First-principles data

Task: estimate the r2SCAN+rVV10 result for Zn2V2O7 (021) [C2/m]/HfS2 (0001) [P-3m1].
Answer: separation work 0.196 J/m^2, shortest interatomic distance across the interface 2.84 Å and interfacial dipole energy 0.117 eV

Q: What does r2SCAN+rVV10 give for AlF3 (01-12) [R-3c]/MgF2 (100) [P4_2/mnm]?
A: The separation work is 1.26 J/m^2, the shortest interatomic distance across the interface is 1.78 Å and the interfacial dipole energy is 1.96 eV.